Calculated properties

[DFT (r2SCAN)] InW2N3 (space group P-6m2, no. 187): net moment = 0.00 μB per atom
[DFT (r2SCAN)] Bi2Hf46O94(O2) (space group Imm2, no. 44): net moment = 0.00 μB per atom
[r²SCANh] La2InAlO6 (space group P2_1/c, no. 14): net moment = 0.00 μB per atom
[DFT (r2SCAN)] Au2Nb4N3 (space group R-3m, no. 166): net moment = 0.00 μB per atom
[r²SCAN+rVV10] La3Zn22 (space group I4_1/amd, no. 141): net moment = 0.00 μB per atom
[r²SCAN+rVV10] CsNd12Te14 (space group Pmm2, no. 25) (remark: 4f moments left out): net moment = 0.00 μB per atom
[DFT (r2SCAN)] Pr5Th3N8 (space group R-3m) (remark: 4f moments left out): net moment = 0.00 μB per atom
[r²SCAN+rVV10] SiNH (space group R3m): net moment = 0.00 μB per atom
[DFT (r2SCAN)] GdSc15O24 (space group C2, no. 5) (remark: the magnetic order is undecided): net moment = 0.17 μB per atom
[DFT (r2SCAN)] TiV2N3 (space group C2/m, no. 12): net moment = 0.00 μB per atom
[r²SCAN+rVV10] PdSbAs (space group P2_13, no. 198): net moment = 0.00 μB per atom
[r²SCAN+rVV10] CsNd12Co12Si12 (space group Cmmm) (remark: 4f moments left out; the magnetic order is undecided): net moment = 0.00 μB per atom